When one impact of a neutral 35 eV Ar atom on free sheet of graphene (incident along the normal, aimed at a point 0.1 Å from the middle of the widest gap between the top atoms, on a line that passes 1.32 Å from C at the top and 1.36 Å from C at the top, slab at 0 K) is calculated with r²SCAN molecular dynamics (remark: one trajectory, not a mean), the kinetic energy of the atoms that stay (at the run's end, after 169 fs) is 9.13 eV, the gain in potential energy (at the run's end, after 169 fs) is 21.45 eV and the energy carried off by the damping that stands for the surrounding solid (at the run's end, after 169 fs) is 2.96 eV.
We ran r²SCAN molecular dynamics on one impact of a neutral 25 eV H atom on bare (-111)-oriented monoclinic HfO2 surface (incident along the normal, on a line that passes 0.80 Å from O 1.2 Å below the top and 1.59 Å from Hf 1.2 Å below the top, slab at 0 K) (remark: the error in the total energy is over a tenth of the energy lost; the slab is thin for this impact; one trajectory, not a mean) and found that its kinetic energy of the atoms that stay (at the run's end, after 93 fs) is 0.44 eV, its gain in potential energy (at the run's end, after 93 fs) is 0.64 eV and its energy carried off by the damping that stands for the surrounding solid (at the run's end, after 93 fs) is 0.11 eV.
When one impact of a neutral 15 eV He atom on clean W(100) (incident along the normal, on a line that passes 0.53 Å from W at the top and 1.73 Å from W 1.5 Å below the top, slab at 0 K) is calculated with r²SCAN molecular dynamics (remark: the error in the total energy is over a tenth of the energy lost; one trajectory, not a mean), the kinetic energy of the atoms that stay (at the run's end, after 96 fs) is 0.29 eV, the gain in potential energy (at the run's end, after 96 fs) is 0.57 eV and the energy carried off by the damping that stands for the surrounding solid (at the run's end, after 96 fs) is 0.01 eV.
When one impact of a neutral 15 eV Ar atom on NH2/NH-terminated amorphous Si3N4 after structural rearrangement (incident along the normal, aimed at a point 0.1 Å from the middle of the widest gap between the top atoms, on a line that passes 1.87 Å from H 2.1 Å below the top and 0.54 Å from N 3.1 Å below the top, slab at 0 K) is calculated with r²SCAN molecular dynamics (remark: the total energy wasn't well conserved; one trajectory, not a mean; a learned potential made the glass), the kinetic energy of the atoms that stay (at the run's end, after 406 fs) is 2.15 eV, the gain in potential energy (at the run's end, after 406 fs) is 2.36 eV and the energy carried off by the damping that stands for the surrounding solid (at the run's end, after 406 fs) is 8.20 eV.